{"compound": "PtIr2PdGe2Si2", "space_group": "Pm", "method": "PBEsol", "average nearest-neighbor distance around Pd (CN = 10) [Å]": 2.682, "average nearest-neighbor distance around Ir (CN = 10) [Å]": 2.671}
{"compound": "PtPd3Ge2Si2", "space_group": "Pm", "method": "PBEsol", "average nearest-neighbor distance around Pd (CN = 10) [Å]": 2.690}
{"compound": "Pd2W3GeSi3", "space_group": "Fmm2", "method": "PBE", "average nearest-neighbor distance around Pd (CN = 10) [Å]": 2.756}